First-principles data

Formula  Space group  Theory  Result  lab value
Ba$_2$LaCu$_2$NbO$_8$  P4/mmm  MACE-MPA-0 (machine-learned potential)  elastic stiffness c44 42.39 GPa; Poisson's ratio (Voigt–Reuss–Hill average) 0.284; polycrystalline longitudinal elastic wave velocity v$_l$ 5.542 km s⁻¹; transverse wave speed c$_T$ in a polycrystalline solid 3.042 km s⁻¹; θ$_D$ from elastic constants 417.9 K  -
Si  Pm-3m  DFT (PBEsol)  elastic stiffness c44 9.97 GPa; Poisson's ratio (Voigt–Reuss–Hill average) 0.389  Si (diamond cubic, Fd-3m): Poisson's ratio 0.28 (300 K, (100) orientation)